vertically stacked bilayer of ZrSSe over GaSe (ZrSSe ordered S-Zr-Se from below) in AbbA CaB stacking, stacking order: bottom → top, anions: uppercase, in-plane lattices: strained to match by HSE06-D3(BJ) on r2SCAN+rVV10 geometries (remark: not checked against measurements) -> electrostatic potential step (vacuum above minus below) -46.3 mV